Simulation summary

compound; system; method; remark; result
SiO2(101) (α-cristobalite, 4.9 single silanols/nm²); band of the antisymmetric C-H stretch of CH3 bonded to In (4 modes per cell) at the reacting site after the step O-H* + InMe3 → O-InMe2* + CH4, lateral cell size 1.6 nm²; rev-vdW-DF2; "such values missed their lab check in r2SCAN+rVV10; the product may have lower forms"; intensity-weighted band centre (harmonic) 3056 cm⁻¹
Si(111), with one H on each top Si atom; "band of the Mo-Cl stretch of Cl bonded to Mo (mixed with the skeletal bend at Mo bonded to Cl, two O and Si; one mode per cell) at the reacting site after the step Si-H* + MoO2Cl2 → Si-MoO2Cl* + HCl, 1.2 nm² cell"; rev-vdW-DF2; the product may have lower forms; harmonic frequency 429 cm⁻¹